Relaxed structures from a DFT study of interstitial C near the interface of amorphous Al2O3 on amorphous InGaZn4O7

They can include metastable forms and reference structures, such as a clean host or a free molecule. Learned potentials proposed many of the starting structures, and made any amorphous part.

A periodic cell (Al52CGa11In11O155Zn44, charge +2), relaxed in r2SCAN:
274
Lattice="11 0 0 0 11 0 0 0 25.5228" pbc="T T T"
Zn 0.56 1.332 0.186
Zn 3.483 4.372 0.161
O 5.541 4.041 0.284
Zn 5.047 8.554 0.287
Al 10.474 4.484 0.412
Ga 6.715 0.338 0.515
Zn 2.334 7.066 0.458
O 7.238 9.562 0.564
O 3.227 8.888 0.8
Zn 10.601 8.421 0.853
In 7.202 5.423 0.95
Zn 8.576 2.253 1.42
O 5.927 7.162 1.371
O 2.941 5.615 1.487
O 3.934 1.851 1.683
O 10.405 1.522 1.827
O 6.824 1.201 2.132
O 0.983 7.553 2.051
O 10.805 4.49 2.172
In 7.689 8.314 2.194
In 5.628 3.014 2.395
O 7.672 3.747 2.353
O 8.394 6.406 2.426
Zn 4.425 6.475 2.458
O 9.703 9.118 2.506
Zn 1.328 5.65 2.65
Zn 2.432 8.924 2.695
Zn 10.655 10.837 2.756
Ga 3.007 0.922 3.033
O 1.624 10.658 3.01
Zn 0.312 2.729 3.151
O 4.91 4.826 3.335
Zn 10.584 7.72 3.65
In 8.955 4.771 3.705
O 3.819 7.893 3.653
O 7.011 9.568 3.659
O 2.153 2.424 3.775
O 4.359 10.934 3.804
Zn 6.263 0.56 3.893
O 5.391 2.435 4.477
O 2.027 5.434 4.466
Zn 5.255 8.944 4.506
O 10.152 0.033 4.703
O 10.208 3.25 4.74
In 3.425 3.788 4.731
Ga 8.532 10.027 4.727
O 10.136 6.159 4.829
Zn 5.739 5.734 4.855
O 0.976 8.355 4.893
Zn 2.638 7.263 5.125
Zn 0.942 10.297 5.284
O 7.587 0.427 5.448
O 7.598 5.088 5.358
O 9.037 8.412 5.385
O 6.28 7.412 5.59
Zn 4.262 0.538 5.698
In 0.43 4.753 5.737
Zn 9.43 1.613 5.889
Ga 8.029 6.883 5.965
O 4.674 4.655 6.118
O 2.412 0.233 6.155
O 5.053 9.789 6.224
In 6.411 3.225 6.253
O 1.905 3.55 6.648
In 10.733 7.886 6.647
O 3.264 7.745 6.869
Zn 6.563 10.84 7.035
O 5.345 1.466 7.076
Zn 1.544 1.633 7.061
O 8.177 2.469 7.146
Zn 5.327 8.198 7.328
O 0.587 6.104 7.413
O 0.69 9.552 7.366
Zn 2.782 9.611 7.42
O 10.694 1.488 7.528
O 8.868 7.084 7.656
Zn 4.662 5.116 8.004
Zn 2.348 6.768 8.23
O 6.197 3.996 8.281
O 6.745 9.55 8.446
Zn 9.713 2.876 8.527
Ga 1.983 3.828 8.529
Zn 4.226 1.179 8.632
O 5.603 6.738 8.552
Zn 0.038 10.866 8.633
Zn 7.008 2.327 8.826
O 2.545 2.104 8.889
Zn 10.242 5.721 8.947
O 3.841 10.285 8.916
Zn 7.205 5.548 9.024
O 3.101 5.127 9.142
O 8.784 4.49 9.31
In 8.366 8.517 9.271
O 0.38 3.99 9.383
O 9.527 10.179 9.683
O 2.291 7.774 9.804
O 5.708 1.36 9.958
O 8.587 2.053 10.067
Zn 5.691 10.219 10.11
O 10.386 7.177 10.217
O 1.164 10.978 10.235
O 7.511 7.036 10.445
Zn 5.495 7.278 10.411
In 2.837 9.607 10.698
Ga 8.571 0.387 10.836
In 2.143 1.693 10.994
Ga 1.038 7.284 11.028
Ga 8.44 3.675 11.117
O 6.611 3.926 11.306
Zn 3.454 5.104 11.26
O 4.753 8.838 11.254
O 7.232 10.28 11.304
Ga 5.418 2.488 11.385
Zn 0.418 4.399 11.356
Zn 10.799 10.022 11.425
O 3.709 3.182 11.474
O 3.487 0.309 11.81
O 9.617 4.944 11.818
Zn 8.971 6.934 11.769
O 4.935 6.136 11.95
O 1.684 5.791 12.007
O 1.186 8.819 12.028
O 0.725 2.675 12.148
O 9.772 0.439 12.207
O 9.405 8.65 12.628
Zn 6.472 5.307 12.768
O 8.446 2.646 12.861
Zn 4.745 7.838 13.001
Zn 7.754 9.578 13.032
O 5.652 1.621 13.104
Ga 10.186 2.009 13.147
Al 4.136 0.531 13.41
O 8.012 6.232 13.598
Zn 0.01 8.582 13.681
Zn 9.677 5.276 13.787
O 3.005 7.538 13.854
Al 1.993 6.085 13.999
Ga 7.114 2.422 14.108
Zn 1.593 2.69 14.128
Zn 4.324 3.269 14.063
O 6.351 8.311 14.109
O 2.736 4.446 14.185
O 0.205 6.665 14.195
O 3.216 1.672 14.28
O 6.191 4.076 14.317
O 4.237 9.981 14.326
O 0.24 1.238 14.389
O 10.507 3.701 14.367
O 7.215 10.632 14.596
O 1.237 9.604 14.822
Al 2.863 8.917 14.931
Al 7.598 7.313 14.967
Al 5.793 9.757 15.253
Al 0.38 10.989 15.53
O 7.791 1.887 15.755
O 9.086 7.824 15.828
O 1.81 6.02 15.944
O 9.724 10.427 15.946
Al 8.136 0.183 15.966
Al 5.9 4.773 16.048
O 4.369 5.724 15.98
Al 0.166 6.718 16.032
O 4.598 3.263 16.147
Al 10.749 3.759 16.089
Al 2.959 4.475 16.103
O 1.5 3.262 16.215
O 6.892 6.354 16.248
O 5.335 0.163 16.547
O 10.087 5.405 16.544
O 3.198 8.42 16.583
O 6.376 8.893 16.699
O 0.946 0.5 17.035
O 7.38 4.132 16.973
Al 9.756 8.974 16.962
Al 4.849 1.793 17.093
O 0.347 8.185 17.079
O 9.86 2.821 17.215
Al 3.54 6.526 17.388
Al 1.632 1.984 17.469
Al 7.958 2.525 17.529
Al 8.506 5.392 17.481
O 7.744 0.017 17.719
Al 6.444 7.466 17.809
Al 1.94 8.67 17.832
O 3.295 1.547 17.93
O 3.067 4.767 17.883
Al 6.083 10.248 17.97
O 6.159 2.325 18.226
O 5.046 6.555 18.427
O 7.785 6.594 18.589
O 2.462 7.221 18.634
O 9.505 9.441 18.668
O 1.104 2.942 18.858
O 2.226 10.052 18.861
O 9.184 4.561 19.026
O 8.798 1.898 19.1
Al 10.21 3.069 19.063
O 6.006 8.827 19.085
Al 8.94 0.139 19.226
O 5.084 0.118 19.324
Al 3.331 0.368 19.254
Al 2.475 4.151 19.379
Al 5.705 3.101 19.733
Al 10.059 8.498 20.038
O 3.897 3.152 20.071
O 6.462 4.68 20.065
O 1.217 5.278 20.1
Al 8.225 5.566 20.123
Al 5.226 5.944 20.074
O 0.776 8.415 20.184
O 10.682 0.239 20.311
Al 2.111 6.96 20.346
O 9.415 6.962 20.407
Al 1.21 10.155 20.439
Al 5.053 8.675 20.57
O 7.755 10.81 20.554
O 3.625 5.658 20.7
Al 6.095 0.37 20.846
O 2.468 0.452 20.824
O 10.588 3.037 20.891
O 3.338 8.368 21.015
O 5.795 2.068 21.166
O 5.869 7.182 21.196
Al 0.643 4.317 21.427
Al 10.719 1.473 21.672
O 9.556 9.139 21.664
O 5.307 10.013 21.675
Al 4.096 2.68 21.853
O 8.429 5.521 21.986
O 2.314 3.721 22.101
Al 9.012 7.269 22.08
O 1.877 6.697 22.175
Al 8.42 10.525 22.204
O 0.987 10.053 22.404
O 9.215 1.162 22.524
Al 3.33 5.363 22.532
Al 2.327 0.359 22.62
O 4.678 4.108 22.84
Al 2.99 8.094 22.783
O 3.929 1.176 22.872
O 6.848 0.34 23.013
O 1.025 1.645 22.966
O 0.109 4.745 23.03
Al 5.994 7.218 23.039
O 7.655 7.909 22.959
O 4.245 6.856 23.252
O 10.351 7.432 23.38
Al 10.621 9.38 23.384
Al 5.09 10.608 23.381
O 7.413 3.396 23.466
O 3.285 9.818 23.528
Al 7.889 1.713 23.566
Al 8.41 5.011 23.682
Al 0.924 6.281 23.655
Al 1.548 3.375 23.8
O 8.977 9.959 23.866
Al 5.927 4.166 24.033
O 6.696 5.787 24.122
O 5.828 8.862 24.094
O 2.309 5.176 24.206
O 1.88 7.846 24.306
C 9.582 6.663 24.502
Al 7.74 8.866 24.471
O 3.001 2.79 24.783
Al 2.149 9.611 25.014
O 5.088 0.352 25.13
O 0.319 9.663 25.072
O 0.402 3.196 25.217
O 10.755 6.178 25.232
O 8.011 1.407 25.29
O 8.968 7.611 25.308
O 8.791 4.396 25.437
O 2.203 0.35 25.483
Al 3.646 1.361 25.512

A periodic cell (Al52CGa11In11O155Zn44), relaxed in r2SCAN:
274
Lattice="11 0 0 0 11 0 0 0 25.5228" pbc="T T T"
Al 3.612 1.371 0.027
Zn 0.393 1.019 0.148
Zn 3.583 4.417 0.073
O 5.596 3.989 0.197
O 8.647 7.729 0.188
O 9.069 4.57 0.262
Zn 5.056 8.698 0.346
Zn 2.321 7.088 0.432
Ga 6.625 0.432 0.5
O 7.008 9.666 0.562
Al 10.841 4.145 0.691
Zn 10.409 8.398 0.797
O 3.177 8.91 0.768
In 7.053 5.573 0.922
O 2.977 5.625 1.403
O 5.815 7.256 1.419
Zn 8.531 2.115 1.623
O 3.904 1.86 1.698
O 10.395 1.511 1.829
O 0.897 7.516 1.95
O 6.772 1.212 2.148
In 7.709 8.325 2.112
O 7.639 3.733 2.28
In 5.6 3.044 2.439
O 0.107 4.352 2.354
Zn 4.399 6.493 2.504
O 8.191 6.341 2.566
O 9.699 9.14 2.622
Zn 1.464 5.71 2.71
Zn 2.397 8.906 2.676
Zn 10.706 10.822 2.808
O 1.652 10.657 2.919
Ga 3.031 0.9 3.068
Zn 0.329 2.595 3.356
O 4.846 4.829 3.369
Zn 10.591 7.677 3.64
O 7.044 9.546 3.647
In 8.837 4.708 3.747
O 3.768 7.911 3.673
O 4.395 10.895 3.787
Zn 6.291 0.53 3.905
O 2.177 2.34 3.896
O 5.374 2.413 4.511
O 1.995 5.463 4.549
Zn 5.28 8.941 4.482
O 10.21 0.056 4.736
Ga 8.584 10.012 4.682
O 10.132 3.242 4.791
In 3.391 3.786 4.82
Zn 5.727 5.739 4.88
O 9.959 6.22 4.899
O 0.959 8.356 4.888
Zn 2.634 7.281 5.177
O 7.63 0.429 5.419
O 7.538 5.005 5.414
Zn 0.949 10.292 5.373
O 6.342 7.408 5.571
O 9.005 8.538 5.646
Zn 4.311 0.589 5.669
In 0.352 4.778 5.782
Zn 9.412 1.593 5.919
Ga 8.114 6.846 5.92
O 2.464 0.245 6.162
O 4.676 4.667 6.164
O 5.058 9.794 6.221
In 6.426 3.231 6.277
O 1.899 3.567 6.673
In 10.753 7.925 6.691
O 3.315 7.747 6.9
Zn 1.557 1.651 7.034
Zn 6.606 10.838 7
O 5.385 1.463 7.1
O 8.18 2.43 7.204
Zn 5.397 8.173 7.279
O 0.777 9.558 7.405
Zn 2.916 9.64 7.384
O 0.613 6.149 7.451
O 10.723 1.481 7.555
O 8.814 6.949 7.713
Zn 4.691 5.123 8.042
O 6.232 4.012 8.315
Zn 2.375 6.794 8.256
O 6.763 9.577 8.448
Zn 9.723 2.88 8.523
Ga 1.994 3.845 8.538
Zn 4.239 1.201 8.622
O 5.632 6.755 8.56
Zn 0.067 10.867 8.643
Zn 7.015 2.32 8.842
O 2.577 2.133 8.937
Zn 7.293 5.608 8.905
Zn 10.267 5.721 8.949
O 3.879 10.31 8.95
O 3.122 5.129 9.186
In 8.382 8.507 9.197
O 8.808 4.489 9.341
O 0.407 3.997 9.424
O 9.545 10.16 9.707
O 2.364 7.75 9.87
O 5.705 1.378 9.977
O 8.613 2.055 10.092
Zn 5.713 10.228 10.095
O 10.432 7.168 10.244
O 1.179 10.98 10.26
Zn 5.533 7.297 10.409
O 7.538 7.073 10.452
In 2.858 9.622 10.699
Ga 8.589 0.386 10.839
In 2.152 1.71 11
Ga 8.454 3.694 11.105
Ga 1.073 7.281 11.056
Zn 3.474 5.123 11.232
O 6.631 3.915 11.349
O 4.776 8.854 11.267
O 7.211 10.351 11.344
Ga 5.439 2.489 11.4
Zn 0.429 4.409 11.371
Zn 10.809 10.008 11.413
O 3.743 3.207 11.609
Zn 8.996 6.954 11.745
O 3.477 0.324 11.839
O 9.629 4.956 11.839
O 4.946 6.149 11.954
O 1.703 5.792 12.055
O 1.196 8.823 12.056
O 9.787 0.423 12.224
O 0.738 2.678 12.175
Zn 6.492 5.325 12.749
O 9.404 8.646 12.666
O 8.464 2.656 12.883
Zn 4.74 7.848 12.985
Zn 7.756 9.59 13.022
O 5.654 1.619 13.132
Ga 10.191 2.002 13.14
Al 4.128 0.553 13.429
O 8.013 6.239 13.608
Zn 0.018 8.602 13.693
Zn 9.684 5.303 13.786
O 3.012 7.551 13.871
Zn 4.296 3.302 13.952
Al 2.005 6.095 13.994
Ga 7.112 2.441 14.1
Zn 1.587 2.701 14.136
O 6.336 8.324 14.109
O 2.721 4.458 14.217
O 0.231 6.686 14.233
O 3.212 1.688 14.313
O 6.179 4.088 14.301
O 4.228 9.999 14.332
O 0.215 1.273 14.432
O 10.532 3.741 14.371
O 7.216 10.631 14.605
O 1.241 9.638 14.843
Al 2.862 8.938 14.93
Al 7.581 7.327 14.951
Al 5.784 9.768 15.24
Al 0.375 0.015 15.556
O 7.79 1.896 15.751
O 9.033 7.85 15.84
Al 8.131 0.193 15.964
Al 5.888 4.779 16.015
O 4.371 5.735 15.976
O 1.849 6.039 15.996
O 9.72 10.442 15.953
O 4.588 3.278 16.12
Al 10.754 3.783 16.086
Al 2.988 4.454 16.107
Al 0.208 6.718 16.053
O 1.495 3.285 16.244
O 6.876 6.365 16.235
O 5.315 0.18 16.538
O 10.092 5.432 16.545
O 3.19 8.432 16.58
O 6.324 8.911 16.698
O 7.378 4.152 16.94
Al 9.734 8.982 16.955
O 0.913 0.537 17.069
Al 4.826 1.81 17.06
O 0.331 8.201 17.07
O 9.855 2.852 17.209
Al 8.482 5.437 17.426
Al 3.5 6.528 17.359
Al 1.612 2.017 17.5
Al 7.944 2.548 17.5
O 7.721 0.02 17.71
Al 6.396 7.494 17.79
Al 1.927 8.673 17.817
O 3.281 1.567 17.919
O 3.102 4.749 17.894
Al 6.058 10.269 17.963
O 6.146 2.345 18.183
O 5.004 6.599 18.424
O 7.776 6.656 18.536
O 2.422 7.214 18.613
O 9.476 9.456 18.651
O 2.231 10.051 18.832
O 1.093 2.963 18.901
Al 10.172 3.093 19.043
O 9.152 4.602 19.006
O 8.766 1.918 19.069
O 5.979 8.853 19.089
Al 8.917 0.155 19.215
Al 3.32 0.378 19.233
O 5.076 0.162 19.314
Al 2.523 4.193 19.416
Al 5.712 3.123 19.687
O 6.424 4.718 19.984
O 1.175 5.29 20.043
Al 8.184 5.676 20.036
Al 10.02 8.536 20.034
O 3.914 3.117 20.089
Al 5.178 5.965 20.066
O 0.742 8.428 20.146
O 10.67 0.244 20.25
Al 2.044 6.973 20.32
O 9.388 7.007 20.414
Al 1.194 10.155 20.406
Al 5.024 8.678 20.575
O 7.745 10.852 20.555
O 3.572 5.6 20.652
O 2.447 0.433 20.787
Al 6.09 0.387 20.835
O 10.51 3.008 20.885
O 3.3 8.353 20.997
O 5.883 2.109 21.138
O 5.809 7.187 21.21
Al 0.618 4.289 21.335
Al 10.729 1.421 21.64
O 9.476 9.204 21.615
O 5.299 10.03 21.653
Al 4.223 2.65 21.841
O 8.216 5.629 21.864
O 2.219 3.754 22.075
O 1.831 6.659 22.135
Al 8.989 7.362 22.114
Al 8.373 10.513 22.231
O 0.935 10.069 22.36
O 9.242 1.141 22.545
Al 3.26 5.342 22.518
Al 2.339 0.318 22.581
O 3.942 1.155 22.779
O 4.718 4.098 22.826
O 10.749 4.829 22.763
Al 2.934 8.066 22.769
O 1.062 1.626 22.887
O 6.839 0.375 23.015
Al 8.946 4.672 23.045
O 7.618 7.939 23.009
Al 5.945 7.239 23.098
O 4.161 6.819 23.222
O 10.415 7.508 23.215
O 7.659 3.446 23.448
Al 10.594 9.317 23.356
Al 5.076 10.575 23.379
O 3.232 9.806 23.475
Al 7.933 1.681 23.604
Al 0.755 6.34 23.565
Al 1.644 3.212 23.788
O 8.952 9.945 23.888
Al 6.07 4.257 23.97
O 2.097 5.098 24.131
O 5.725 8.881 24.062
O 6.536 5.91 24.23
O 1.803 7.84 24.284
Al 7.746 8.825 24.579
O 3.085 2.803 24.745
C 9.516 5.38 24.867
Al 2.115 9.612 24.993
O 5.028 0.401 25.079
O 0.374 2.968 25.092
O 0.276 9.723 25.081
O 10.747 5.745 25.182
O 7.982 1.483 25.33
O 2.191 0.364 25.372

A periodic cell (Al52CGa11In11O155Zn44, charge +1, net moment 1 μB), relaxed in r2SCAN:
274
Lattice="11 0 0 0 11 0 0 0 25.5228" pbc="T T T"
O 2.236 0.308 0.038
Al 3.663 1.326 0.064
O 5.62 3.934 0.105
Zn 3.615 4.302 0.108
Zn 2.459 6.751 0.085
Zn 0.563 1.271 0.213
Al 10.644 4.563 0.329
Zn 5.05 8.508 0.322
Ga 6.686 0.452 0.506
O 7.14 9.666 0.543
In 7.169 5.48 0.557
Zn 10.95 8.103 0.613
O 3.215 8.761 0.746
C 9.139 7.41 0.753
O 3.026 5.574 1.429
Zn 8.632 2.246 1.46
O 5.99 7.17 1.485
O 3.993 1.877 1.714
O 10.431 1.508 1.847
O 8.778 6.672 1.778
O 6.902 1.292 2.135
O 7.719 3.963 2.116
O 10.795 4.468 2.138
O 0.94 7.641 2.247
In 7.513 8.556 2.269
In 5.682 3.101 2.409
Zn 1.336 5.714 2.527
Zn 4.41 6.487 2.488
Zn 2.453 8.915 2.607
Zn 10.721 10.863 2.868
O 9.433 9.309 3.027
O 1.682 10.655 3.003
Ga 3.044 0.94 3.068
Zn 0.36 2.757 3.154
O 4.864 4.83 3.371
In 8.97 4.65 3.675
Zn 10.613 7.822 3.701
O 3.79 7.905 3.665
O 2.181 2.443 3.779
O 6.882 9.612 3.831
O 4.412 10.973 3.819
Zn 6.356 0.611 3.92
O 1.918 5.495 4.421
O 5.548 2.436 4.457
Zn 5.14 9.003 4.548
O 10.253 3.306 4.746
Ga 8.688 10.026 4.718
O 10.319 0.14 4.827
In 3.345 3.877 4.76
O 9.839 6.285 4.758
Zn 5.734 5.75 4.89
O 0.926 8.39 5.034
Zn 2.583 7.296 5.128
O 7.57 4.994 5.258
O 7.716 0.442 5.438
Zn 1.045 10.342 5.371
O 6.397 7.391 5.58
Zn 4.362 0.653 5.684
In 0.353 4.88 5.746
O 8.996 8.62 5.847
Ga 8.172 6.856 5.923
Zn 9.488 1.603 5.95
O 4.666 4.647 6.127
O 2.519 0.333 6.155
In 6.491 3.25 6.229
O 5.01 9.814 6.289
O 1.871 3.638 6.64
O 3.333 7.731 6.84
In 10.771 8.061 6.838
Zn 1.577 1.699 7.03
Zn 6.649 10.825 6.979
O 5.452 1.484 7.092
O 8.25 2.502 7.168
Zn 5.458 8.168 7.284
O 0.589 6.202 7.407
Zn 3.005 9.655 7.366
O 0.891 9.638 7.478
O 10.765 1.532 7.595
O 8.801 6.89 7.738
Zn 4.705 5.117 8.013
O 6.271 4.042 8.242
Zn 2.413 6.818 8.227
O 6.774 9.553 8.416
Ga 1.999 3.871 8.519
Zn 4.271 1.232 8.614
Zn 9.747 2.906 8.552
O 5.623 6.75 8.56
Zn 0.115 10.93 8.683
Zn 7.043 2.362 8.816
O 2.593 2.159 8.903
Zn 7.313 5.629 8.895
Zn 10.252 5.731 8.948
O 3.897 10.346 8.962
O 3.134 5.152 9.148
In 8.378 8.52 9.246
O 0.416 4.045 9.402
O 8.806 4.484 9.362
O 9.572 10.171 9.673
O 2.334 7.774 9.832
O 5.741 1.398 9.955
O 8.61 2.053 10.08
Zn 5.698 10.226 10.074
O 10.421 7.19 10.218
O 1.188 0.013 10.307
Zn 5.531 7.284 10.413
O 7.535 7.06 10.454
In 2.854 9.63 10.696
Ga 8.588 0.377 10.807
In 2.183 1.731 11.004
Ga 1.066 7.288 11.037
Ga 8.447 3.692 11.118
Zn 3.469 5.128 11.227
O 6.623 3.922 11.334
O 4.765 8.843 11.253
O 7.247 10.264 11.264
Ga 5.442 2.487 11.393
Zn 0.429 4.412 11.372
Zn 10.809 10.021 11.441
O 3.741 3.21 11.553
O 3.521 0.332 11.807
O 9.633 4.959 11.84
Zn 8.992 6.938 11.758
O 1.701 5.797 12.028
O 4.94 6.143 11.95
O 1.2 8.821 12.046
O 9.75 0.42 12.219
O 0.725 2.676 12.155
O 9.417 8.64 12.645
Zn 6.478 5.315 12.758
O 8.458 2.662 12.871
Zn 4.73 7.843 12.98
Zn 7.76 9.577 13.001
O 5.662 1.613 13.114
Ga 10.184 1.996 13.133
Al 4.141 0.539 13.413
O 8.007 6.225 13.605
Zn 0.021 8.574 13.691
Zn 9.669 5.274 13.796
O 3.005 7.532 13.868
Zn 4.298 3.288 13.991
Al 1.999 6.077 14.006
Ga 7.112 2.433 14.097
Zn 1.576 2.68 14.138
O 6.343 8.311 14.083
O 2.701 4.43 14.208
O 0.218 6.657 14.225
O 3.21 1.673 14.281
O 6.174 4.074 14.307
O 4.227 9.978 14.313
O 0.221 1.238 14.398
O 10.507 3.708 14.386
O 7.212 10.627 14.573
O 1.238 9.617 14.833
Al 2.859 8.92 14.927
Al 7.568 7.305 14.956
Al 5.79 9.747 15.215
Al 0.364 10.991 15.541
O 7.794 1.885 15.741
O 9.035 7.814 15.832
Al 8.126 0.177 15.943
O 9.708 10.414 15.928
Al 5.88 4.764 16.028
O 4.339 5.691 15.973
O 1.829 6.016 15.989
O 4.577 3.247 16.121
Al 10.737 3.758 16.102
Al 2.962 4.42 16.116
Al 0.181 6.697 16.05
O 1.476 3.252 16.242
O 6.829 6.354 16.222
O 5.318 0.153 16.512
O 10.088 5.405 16.577
O 3.181 8.412 16.577
O 6.353 8.886 16.669
Al 9.723 8.962 16.944
O 7.37 4.134 16.965
O 0.879 0.519 17.06
Al 4.816 1.775 17.052
O 0.318 8.184 17.056
O 9.834 2.843 17.236
Al 3.471 6.495 17.349
Al 1.59 1.988 17.505
Al 7.94 2.515 17.506
Al 8.507 5.372 17.503
O 7.724 0.012 17.695
Al 6.397 7.448 17.769
Al 1.909 8.644 17.807
O 3.265 1.529 17.897
O 3.058 4.714 17.904
Al 6.064 10.233 17.925
O 6.137 2.306 18.177
O 4.986 6.56 18.395
O 7.745 6.588 18.562
O 2.393 7.18 18.599
O 9.466 9.429 18.646
O 2.201 10.025 18.821
O 1.069 2.922 18.912
O 8.757 1.893 19.093
Al 10.168 3.067 19.089
O 9.141 4.566 19.071
O 5.972 8.82 19.051
Al 8.926 0.132 19.209
Al 3.301 0.343 19.207
O 5.056 0.105 19.276
Al 2.465 4.164 19.437
Al 5.708 3.073 19.684
O 6.41 4.668 20.035
Al 5.139 5.904 20.019
Al 9.991 8.487 20.027
O 3.9 3.081 20.07
O 1.099 5.27 20.054
Al 8.155 5.612 20.123
O 0.713 8.389 20.117
O 10.677 0.244 20.256
Al 1.985 6.936 20.3
O 9.322 6.979 20.44
Al 1.179 10.123 20.396
Al 4.999 8.639 20.52
O 7.745 10.793 20.538
O 3.524 5.567 20.615
Al 6.08 0.306 20.769
O 2.449 0.421 20.77
O 10.504 3.022 20.945
O 3.269 8.341 20.947
O 5.868 2.019 21.11
O 5.785 7.135 21.13
Al 0.541 4.354 21.423
O 9.539 9.178 21.618
O 5.293 9.973 21.637
Al 10.741 1.419 21.654
Al 4.216 2.58 21.789
O 8.343 5.547 22.011
O 2.141 3.755 22.071
O 1.782 6.623 22.128
Al 8.999 7.3 22.151
Al 8.411 10.459 22.192
O 0.987 10.007 22.328
O 9.242 1.088 22.524
Al 3.246 5.327 22.477
Al 2.348 0.292 22.556
O 4.661 4.044 22.731
Al 2.906 8.082 22.699
O 3.958 1.125 22.774
O 1.07 1.576 22.941
O 7.555 7.996 22.854
O 10.758 4.814 22.969
Al 5.92 7.207 22.977
O 6.859 0.256 23.052
O 4.153 6.852 23.14
O 7.543 3.331 23.333
Al 8.934 4.566 23.317
O 10.38 7.482 23.28
Al 10.63 9.289 23.352
Al 5.063 10.578 23.358
O 3.269 9.836 23.481
Al 7.916 1.619 23.556
Al 0.744 6.348 23.642
Al 1.662 3.229 23.794
Al 6.012 4.164 23.829
O 8.976 9.892 23.883
O 6.453 5.838 24.047
O 2.318 5.096 24.109
O 5.736 8.846 24.092
O 1.885 7.883 24.198
Al 7.601 8.929 24.399
O 3.076 2.714 24.755
O 0.363 9.649 25.038
Al 2.181 9.581 24.999
O 5.082 0.374 25.101
O 0.417 3.136 25.127
O 9.015 4.699 25.109
O 8.029 1.474 25.287
O 8.26 7.436 25.347
O 0.386 6.114 25.441
